Calculated properties

With HISS, we obtain for a Si DB backed by three O atoms near the Si₀.₇₅Ge₀.₂₅(001)/SiO₂ interface, Si₀.₇₅Ge₀.₂₅ strained to Si (3.6 Å into the amorphous SiO2 from interface 2, total charge 0, reaction: Si• + H2S → Si-SH + H) (remark: one path at one site in one model; not checked against measurements) an energy of the initial state relative to the neutral dangling bond alone and H2S in the gas of 0.07 eV, an energy of the transition state relative to the neutral dangling bond alone and H2S in the gas of 0.28 eV and an energy of the final state relative to the neutral dangling bond alone and H2S in the gas of 0.08 eV.
With r²SCAN+rVV10, we obtain for a loss peak (mostly the antisymmetric deformation of CH3 bonded to N) in the infrared difference spectrum (after less before, reacting groups only, field normal to the surface, 20 cm-1 line width) of the step NMe2* + H* → HNMe2 (earlier: HNMe2 dissociates at a bond to H) on bare ruthenium (0001) substrate (1.0 nm² cell) (remark: not checked against measurements; the product may have lower forms) an infrared intensity lost (per cell, as that of one line of the same height) of 4.4 km/mol.
With TASK, we obtain for the (V_O + H) complex near the SiO₂/Si₀.₅Ge₀.₅(001) interface, Si₀.₅Ge₀.₅ relaxed (0.0 Å into the amorphous SiO2 from interface 1) (remark: one site in one model; a metastable level in HSE06; the same calculation in HSE06 missed its lab check) a transition level above valence band of Si0.5Ge0.5 (+1/0) of 0.38 eV.
With harmonic transition-state theory on rev-vdW-DF2, we obtain for the reaction RuF₅* → RuF₄* + F* on Al-terminated RuAl(100) precovered with 2.8 CH₃CH(CH₂)CH₃ per nm² (1.07 nm² cell) (remark: this method missed its lab check on clean surfaces' barriers; any barrier to entering the layer is left out; may be too fast, as any rise to the separated fragments isn't counted) a log10 of the reaction probability per collision from the gas (300 °C, if the layer doesn't block it) of 0.0.